Ag3Cu5O4 (C2/m) / r2SCAN+U / shear modulus 6 GPa / modulus of elasticity 19 GPa
Mg₂VN₂ (P3̄m1, no. 164) / DFT (r2SCAN) / shear modulus 64 GPa / modulus of elasticity 159 GPa
ZrTiFe4 (F-43m) / DFT (r2SCAN) / shear modulus 86 GPa / modulus of elasticity 214 GPa
TaV3O4(PO4)4 (P4) / r2SCAN+U / shear modulus 51 GPa / modulus of elasticity 116 GPa
Mg₂Ti₃C₂O₃ (R3̄m, no. 166) / DFT (r2SCAN) / shear modulus 140 GPa / modulus of elasticity 342 GPa
InGaN2 (Pna21) / DFT (r2SCAN) / shear modulus 80 GPa / modulus of elasticity 208 GPa
V2CrMnSi (Cm) / DFT (r2SCAN) / shear modulus 110 GPa / modulus of elasticity 256 GPa
Nb5TcNi2B6 (Cm) / DFT (r2SCAN) / shear modulus 189 GPa / modulus of elasticity 463 GPa
gamma-tungsten trioxide / DFT (r2SCAN) / shear modulus 52 GPa / modulus of elasticity 107 GPa
LiAuSn (P63/mmc) / DFT (r2SCAN) / shear modulus 18 GPa / modulus of elasticity 49 GPa
Hf₂RhIr (Cmcm, no. 63) / DFT (LDA) / shear modulus 72 GPa / modulus of elasticity 195 GPa
ordered SnSb₀.₅As₀.₅ (R3̄m, no. 166) / DFT (PBEsol) / shear modulus 31 GPa / modulus of elasticity 80 GPa